DFT results

Formula & Space group & Method & Cell volume per atom [Å3/atom] \\
\hline
monoclinic Al₂Na₂SSe₃ & C2 & PET-OMAD-S (machine-learned potential) & 24.9 \\